Computed values

amorphous SiO2 with 4.1 OH per nm², reaction O-H* + Ru(PhEt)(Et-chd) → O-Ru(PhEt)(Et-chd·H)* (Ru(PhEt)(Et-chd) = (1-ethyl-1,4-cyclohexadiene)(ethylbenzene)ruthenium) at a full inhibitor layer of (dimethylamino)trimethylsilane (bound by SiMe3(NMe2) + H* → SiC3H9* + C2H7N; 2.8 per nm²), less one molecule per cell,, 1.45 nm² cell by r²SCAN+rVV10 (remark: not checked against measurements; one patch of a glass that a learned potential made; the slab has a lower form) -> adsorbed-product state energy with respect to the isolated reactants -0.19 eV